{"compound": "Sc2BGe2", "space_group": "I4/mmm, No. 139", "method": "WC", "E_f [eV atom⁻¹]": -0.1}
{"compound": "BaSiF6", "space_group": "P2/m, No. 10", "method": "PET-MAD-S 1.6 (machine-learned potential)", "E_f [eV atom⁻¹]": -2.9, "expt.": "BaSiF6 (R-3m): formation enthalpy -2894 kJ/mol (298 K)"}
{"compound": "4H-SiC", "system": "initial space group P63mc, form 2", "method": "DFT-PBEsol", "E_f [eV atom⁻¹]": -0.3, "expt.": "formation enthalpy -66.6 kJ/mol (4H)"}
{"compound": "PbSi4C5", "space_group": "R3m, No. 160", "method": "DFT-PBE", "E_f [eV atom⁻¹]": 0.3}
{"compound": "WMoCuAl5", "space_group": "P4/mmm, No. 123", "method": "SevenNet-l3i5 (machine-learned potential)", "E_f [eV atom⁻¹]": -0.2}
{"compound": "AlCu", "space_group": "R-3m, No. 166", "method": "PBE+D3", "remark": "doubtful: it includes the strain energy of another functional's geometry", "E_f [eV atom⁻¹]": -0.2, "expt.": "AlCu (C2/m): formation enthalpy -9.8 kcal/mol, or -0.212 eV/atom (298 K)"}
{"compound": "CuFeSeTe", "space_group": "Pmm2, No. 25", "method": "DFT-r2SCAN", "remark": "doubtful: it includes the strain energy of another functional's geometry", "E_f [eV atom⁻¹]": -0.3}
{"compound": "Ga5ScN6", "space_group": "R3, No. 146", "method": "MACE-MPA-0 (machine-learned potential)", "E_f [eV atom⁻¹]": -0.7}
{"compound": "InGa2PAs2", "space_group": "P3m1, No. 156", "method": "PET-OMAD-S (machine-learned potential)", "E_f [eV atom⁻¹]": -0.3}
{"compound": "TaNb", "space_group": "P21/m, No. 11", "method": "PET-OMat-S (machine-learned potential)", "E_f [eV atom⁻¹]": 0.0}
{"compound": "Co2Pt2SiGe", "space_group": "Pm", "method": "vdW-DF-cx", "remark": "doubtful: it includes the strain energy of another functional's geometry", "E_f [eV atom⁻¹]": -0.4}
{"compound": "MgZrTa2O8", "space_group": "P2, No. 3", "method": "DFT-PBE", "remark": "doubtful: it includes the strain energy of another functional's geometry", "E_f [eV atom⁻¹]": -3.0}
{"compound": "HoMn12C6", "space_group": "R-3m, No. 166", "method": "DFT-PBE", "E_f [eV atom⁻¹]": -0.1}
{"compound": "CaBaSn2O6", "space_group": "P4/mmm, No. 123", "method": "DFT-PBE", "E_f [eV atom⁻¹]": -2.1}
{"compound": "As2PCl", "space_group": "P3m1, No. 156", "method": "MACE-MPA-0 (machine-learned potential)", "remark": "doubtful: it includes the strain energy of another functional's geometry", "E_f [eV atom⁻¹]": 0.0}
{"compound": "MgSc2N2F2", "space_group": "F-43m", "method": "PW91", "remark": "doubtful: it includes the strain energy of another functional's geometry", "E_f [eV atom⁻¹]": -2.5}
{"compound": "Sr2TiPbO6", "space_group": "Fm-3m, No. 225", "method": "DFT-PBE", "remark": "doubtful: it includes the strain energy of another functional's geometry", "E_f [eV atom⁻¹]": -2.5}
{"compound": "PbSn2", "space_group": "P2", "method": "PBE+D3", "E_f [eV atom⁻¹]": 0.1}
{"compound": "VTaSi2", "space_group": "Pmmm", "method": "LAK", "E_f [eV atom⁻¹]": -0.2}
{"compound": "Ag2CuSn", "space_group": "I-4m2, No. 119", "method": "rVV10", "E_f [eV atom⁻¹]": 0.1}
{"compound": "cubic BaCl2", "space_group": "Fm-3m, No. 225", "method": "PBE+D3(BJ)", "E_f [eV atom⁻¹]": -2.8, "expt.": "BaCl2 (Pnma): formation enthalpy -858.6 kJ/mol"}
{"compound": "SrZrBi2", "space_group": "R-3m", "method": "PET-MAD-S 1.6 (machine-learned potential)", "E_f [eV atom⁻¹]": -0.8}
{"compound": "WMoTe4", "space_group": "P-6m2, No. 187", "method": "DFT (LDA)", "remark": "doubtful: it includes the strain energy of another functional's geometry", "E_f [eV atom⁻¹]": -0.2}
{"compound": "ZrPtCo5Ge6", "space_group": "Cmm2, No. 35", "method": "PET-OMat-S (machine-learned potential)", "E_f [eV atom⁻¹]": -0.3}